1. AgTaO₃ (silver tantalate) (P1̄): DFT-r2SCAN computed band gap 2.33 eV
2. LiNi₂FeO₄ (I4̄m2): r²SCAN+U cell volume per atom 8.9 Å3/atom
3. CuCd₂AlTe₄ (I4̄2m): DFT-r2SCAN ion-clamped dielectric constant (r²SCAN) 8.04
4. Na3AuS2 (R-3c): r²SCAN+rVV10 E_form -1.04 eV/atom